Simulation summary

the aqueous cleavage of the Si-H bond of SiH(NH2)2-H (a cluster model of hydrogen-rich nitride or polysilazane) by F⁻, 3 further explicit waters, etchant at 1 mol/L, associative path by ωB97M-V/SMD//B3LYP-D4 (remark: this method missed its lab check) → relative electronic energy of the pre-reactive complex (separated reactants set to zero) -33.5 kJ/mol, electronic energy of the first saddle point (Si–O bond making with 2 H transfers) relative to the separated-reactant asymptote 38.5 kJ/mol, electronic energy change from the separated reactants to the first intermediate (adduct) -62.9 kJ/mol, electronic energy of TS2 (Si–F bond formation) relative to separated reactants -10.2 kJ/mol, E$_{el}$(INT2, adduct) − E$_{el}$(separated reactants) -44.5 kJ/mol, electronic energy of the silicon–hydrogen bond cleavage transition state (TS3) referenced to the infinitely separated reactants 14.2 kJ/mol
a-InGaZnO (In:Ga:Zn = 2:3:1), In atom (bonded to 5 O at 2.07 to 2.23 Å) (the higher in coupling of 2 such), defect-free, quenched sample 4 by r²SCAN (remark: such values missed their lab check, which had only other elements; a learned potential made the glass) → ¹¹⁵In quadrupolar coupling constant C_Q 327 MHz, quadrupolar asymmetry parameter η$_Q$ 0.57
H$_3$PO$_4$-induced cleavage of the In-O bond in the In(OH)$_2$(H$_2$O)-OGa(OH)$_2$(H$_2$O) cluster model of an In, Ga, Zn or Sn oxide (e.g. IGZO or ITO), in aqueous solution, 3 further explicit waters, etchant at 1 mol/L, a path on which the metal first binds the new group by r²SCAN-D4/SMD//B3LYP-D4 (remark: this method missed its lab check; the change with temperature is unreliable; the metal has fewer neighbors than in many solids, so may react far more easily than its film; the metal may hold too few waters; ωB97M-V's barriers on metals are below measured ones; forms with a further bridge, which can be much lower, were left out) → log10(k$_{Eyring}$/s⁻¹) per bond at 80 °C with 1 mol/L etchant 7.0
bare InP (110) substrate, C atom (bonded to 3 H and Si; one of 3 alike) of intact adsorbed SiMe3(NMe2), coverage 0.68 per nm² by PBEsol ΔSCF on r²SCAN+rVV10 geometries (remark: its lab check passed, but had no case like this) → C 1s binding energy (referenced to the vacuum level of the adsorbate-free surface, calibrated to one measured line) 289.49 eV
amorphous Y2O3, reaction Y-O + HBr → Y-Br + H-O of one molecule with one Y-O bond, at one 2.2 Å bond picked as typical, with the attacked Y bonded to 6 O, and the leaving O to 4 Y at angles of 104°, 106° and 134° to the bond, in the product by r²SCAN+rVV10 (remark: a learned potential made the glass; other bonds change too; the molecule falls apart with no barrier; the attacked bond doesn't fully break) → internuclear distance r between the attacked yttrium and the leaving oxygen 2.29 Å, Y···Br separation of the attacked centre and the guest molecule's Br 3.25 Å, separation of the migrating hydrogen from the molecule-derived bromine 2.30 Å, distance between the leaving-group oxygen and the transferring hydrogen 0.98 Å
bare Ir(111) surface, ordered monolayer of the thiol C2H6S (R-SH → RS* + ½ H2, R = ethyl) by BEEF-vdW on rev-vdW-DF2 geometries (remark: this kind of calculation missed its lab check) → surface density that minimises the energy per adsorbed molecule (3.93, 4.49 and 5.24 compared) 3.93 molecules/nm²
Ti2AlN in P63/mmc, Ge migration by the vacancy mechanism, on Al's site, paired with a vacancy of Al by PBEsol on r²SCAN geometries (remark: not checked against measurements) → vacancy–solute binding energy, positive for attraction 0.19 eV
hydrogen-passivated (2×1) reconstruction of the silicon (001) surface, outside the reaction site, reaction PHC(CH3)3* → PH2* + CH2C(CH3)2(g) (β-hydride elimination; the group's β H atom goes to the P atom that bore the alkyl) at the two atoms of one dimer (Si-PHC(CH3)3 and Si-H), 2.36 nm² cell by rev-vdW-DF2//r²SCAN+rVV10 (remark: not checked against measurements) → energy change of reaction, final state = separated products 1.09 eV, reaction energy, final state = products on the surface before desorption 0.80 eV, desorption energy of the gaseous product 0.29 eV
hexagonal GaN in P6$_3$mc, primary N recoil, wurtzite structure, bonded to 4 Ga, 192-atom cell at 0 K, kicked along [-1 0.57 0.43 0.55], 33° from pointing at a bonded neighbour, on a line that passes 1.1 Å from the Ga atom 1.6 Å ahead, one trajectory after a recoil of 17.2 eV by r²SCAN molecular dynamics → E$_{kin}$ of the PKA at 2.92 fs 14.91 eV, E$_{kin}$ of the PKA at 3.66 fs 13.56 eV, E$_{kin}$ of the PKA at 5.16 fs 10.25 eV, E$_{kin}$ of the PKA at 7.64 fs 7.24 eV, E$_{kin}$ of the PKA at 11.81 fs 7.02 eV, E$_{kin}$ of the PKA at 17.48 fs 3.07 eV
the gas-phase ligand exchange MoCl5 + Al(C2H5)3 → Mo(C2H5)Cl4 + Al(C2H5)2Cl by CCSD(T)//ωB97X-D3(BJ) (remark: not checked against measurements) → heat of reaction ΔH at 298 K -122.8 kJ/mol
As$_2$Se$_3$ (amorphous), reaction Se-Se + HCl → Se-Cl + H-Se of one molecule with one Se-Se bond, at one 2.35 Å bond picked as typical, with the attacked Se bonded to 1 Se and 1 As, and the leaving Se to 1 Se and 1 As at an angle of 103° to the bond by r²SCAN+rVV10 (remark: a learned potential made the glass) → ZPVE contribution to the reactant-complex energy (w.r.t. the infinitely separated molecule and glass) 0.03 eV, reaction-energy zero-point correction ΔZPE (free gas and pristine glass as reference) 0.05 eV
4H-SiC in P63mc, B on Si's site next to interstitial F, 4H polytype, charge -1, spin 1/2, on the quasi-cubic site of Si, about C1 symmetry, nucleus: Si with 4 C at 1.80 to 1.91 Å, 1.8 Å from the atom with the most spin by r²SCAN on HSE06 geometries (remark: this charge is never the stable one) → Voronoi atomic spin population ρ 0.043 electrons
Mg_Mo in free-standing monolayer 2H-MoSe$_2$ by rev-vdW-DF2 (remark: a lower bound, as the guest's own compounds aren't counted; not checked against measurements) → formation enthalpy of the neutral defect, ΔH$_f$(q = 0), Mo-rich, Mg chemical potential set by hcp Mg 2.95 eV, formation enthalpy of the neutral defect, ΔH$_f$(q = 0), Se-rich, Mg chemical potential set by hcp Mg 1.10 eV
ZrSi2 in Cmcm, Ni migration by the vacancy mechanism, on Si's site, paired with a vacancy of Si, axes c < a < b by RPBE on r²SCAN geometries (remark: not checked against measurements) → vacancy–solute binding energy, positive for attraction -0.29 eV
aqueous-phase deprotonation [Hg(C$_2$H$_8$N$_2$)(H$_2$O)$_3$]²⁺ → [Hg(C$_2$H$_8$N$_2$)(OH)(H$_2$O)]⁺ + H⁺ + H$_2$O, ligand, in any protonation state: ethylenediamine by LC-ωPBE-D3(BJ)/SMD//B3LYP-D4 with no outer waters and a literature proton hydration energy (remark: the same calculation in ωB97M-V/SMD missed its lab check; the method's mean absolute error on like measurements is 4.1 log units) → acid dissociation constant (pKa) at 25 °C 1.3
a-InGaZnO (In:Ga:Zn = 3:1:1), Ga atom (with a share of the trapped electrons; neighbours O at 1.89, 1.89 and 1.93 Å; nearest metal Ga at 2.45 Å; 4.5 Å from the defect) at interstitial H (charge -1; as a hydroxyl; nearest metals Zn at 2.5 Å, In at 2.6 Å, In at 2.6 Å, Ga at 2.6 Å and In at 2.9 Å) by r²SCAN (remark: a learned potential made the glass; metals trap two of the electrons, and in HSE06 such forms are almost never as stable as charge +1; includes a lasting rearrangement of the glass) → excess s-electron population in the atomic sphere over that of the same atom in the absence of the defect 0.09
amorphous In-Ga-Zn oxide (In:Ga:Zn = 1:1:2), O atom (bonded to 1 In, 1 Ga and 1 Zn; to 1 In, 1 Ga and 2 Zn without the defect; 3.33 Å from the defect) at interstitial H (charge -1; as H on metal; nearest metals Zn at 1.6 Å, Ga at 1.8 Å, Zn at 2.9 Å, Ga at 3.0 Å and Ga at 3.3 Å) by HSE06 on r²SCAN geometries (remark: such values missed their lab check; a learned potential made the glass; usually not the lowest form at this charge; includes a lasting rearrangement of the glass) → C_Q(¹⁷O) 4.73 MHz
H/RuAl(110) (single adatom, bare surface) by RPBE (remark: the same calculation in r2SCAN+rVV10 missed its lab check on barriers) → lowest hopping diffusion barrier 0.348 eV, surface migration energy by the hopping mechanism, second easiest direction 0.681 eV
MgCl$_2$ (10$\bar{1}$4) surface, reaction Mg(CH3COO)* + Cl* + CH3COOH(g) → Mg(CH3COO)2* + HCl(g) at a top Mg atom (originally bonded to 5 Cl), 1.56 nm² cell by HSE06-D3(BJ)//r²SCAN+rVV10 (remark: not checked against measurements) → reaction energy of the ligand's uptake -0.03 eV
a-Ga$_2$O$_3$, O atom (neighbours Ga at 1.81 Å (which has 4 O), Ga at 1.86 Å (5 O), Ga at 2.08 Å (4 O); 2.18 Å from the defect) at an O vacancy (charge 0; the missing O was bonded to 3 Ga; nearest metals Ga at 1.4 Å, Ga at 1.7 Å, Ga at 2.3 Å, Ga at 3.0 Å and Ga at 3.6 Å) by LAK on r²SCAN geometries (remark: such values missed their lab check; a learned potential made the glass) → C_Q(¹⁷O) 3.86 MHz, quadrupolar asymmetry parameter η$_Q$ 0.69
H-precovered InN(0001), reaction H* + H* → H2(g) (recombinative desorption) at two neighbouring top atoms (In-H and In-H), H on three top atoms in four, 1.30 nm² cell by r²SCAN+rVV10 (remark: not checked against measurements) → energy change of reaction, final state = separated products 0.79 eV
MoF$_5$ adsorbed on the I-precovered (5.6 nm⁻²), Si-terminated (112) surface of tetragonal MoSi$_2$, 1.24 nm² cell by optB88-vdW//rev-vdW-DF2 (remark: the same calculation in rev-vdW-DF2 missed its lab check on clean surfaces; the surface itself rearranges; the layer rearranges into a higher form than its reference, and a lower one may exist; the search may have missed a lower arrangement of the layer; it binds differently on the clean surface) → shift in adsorption energy vs. the clean surface (positive if weaker) 1.72 eV
wurtzite AlN, $\mathrm{O_{N}}$-$\mathrm{Ge_{Al}}$ complex, charge +1, spin 1/2, about Cs symmetry, nucleus: O with 3 Al at 1.83 to 1.84 Å, part of the defect, 2.48 Å from the atom with the most spin by DD-PBE0 on HSE06 geometries (remark: this charge is never the stable one) → isotropic hyperfine parameter a for ¹⁷O -152 MHz, axial component of the ¹⁷O hyperfine tensor, (A∥ − A$_{iso}$)/2 -23.3 MHz, ¹⁷O quadrupolar coupling constant C$_Q$ 2.49 MHz, Voronoi atomic spin population ρ 0.165 electrons
cubic In$_2$O$_3$, $\mathrm{Te_{O}}$ defect, net spin 1 μB at charge +3 and 0 μB at charge +2, in a metastable form at charge +2 by r²SCAN (remark: it has rearranged away from the named sites; one charge is never the lowest (negative U)) → mass-weighted atomic displacement between the relaxed +3 and +2 charge states 4.75 amu^½ Å, largest single-atom relaxation between charge states +3 and +2 0.37 Å